formula, space group, case, method, surface energy γ [J/m^2]
Hg₂ZnTe₃, Cc, "(010) face, 20.3 Å thick layer", PET-OMAD-S (machine-learned potential), 0.2